Computed values

Formula, Symmetry, Case, Theory, Workfunction [eV]
SrCaAuAg, F-43m, "(110) surface, 10.5 Å film", GGA-PBEsol, 2.59
MgTi2Nb, P4/mmm, "(110) surface, 7.0 Å film", r²SCAN, 4.24
PdAu4Al, Amm2, "(010) surface, 8.0 Å film", HISS+SOC, 4.86
ZrCo2Ni4, -, "(101) film, about 11 Å thick (on the ordered crystal's own axes), with Pd for the outermost Ni", r²SCAN, 4.73
TaMoFe₄, -, "(10-10) film, ca. 8 Å thick, outermost iron exchanged for ruthenium", GGA-PBEsol, 4.43
monoclinic MnPSe₄, C2/m, "sheet, 2-layer", GGA-PBEsol, 5.26
tetragonal Ti₂MoAu (110) surface, P4/mmm, d_slab = 11.3 Å, BLYP, 3.97
orthorhombic AuCuZn₂ (100) surface, Pmmn, d_slab = 6.6 Å, GGA-PBEsol, 4.72